DFT results

DD-RSH-CAM predicts that a Zn-on-Al substitution in Ga₇AlAs₈ [F-43m] (an ordered alloy) has a distance from the Zn atom to its nearest neighbour, As (charge -1) of 2.45 Å and a displacement of the Zn atom from the lattice site (charge -1) of 0.00 Å.